Computed values

PET-MAD-S 1.6 (machine-learned potential) run on Pt2Au3 (R-3m), at 2 GPa finished: atomic volume = 16.4 Å3/atom